DyCu31O48 (R3) | r2SCAN+U | formation enthalpy: -0.57 eV atom⁻¹
Cu3TaSe2S2 (Cmm2), (110) surface | r²SCAN (remark: may be polar) | surface energy γ: 0.67 J m-2
TiNiZn2 (Fm-3m) | r²SCAN | magnetic moment per atom: 0.00 Bohr magnetons per atom
NH4Cd2ClF4 (Pmmn) | r²SCAN | magnetic moment per atom: 0.00 Bohr magnetons per atom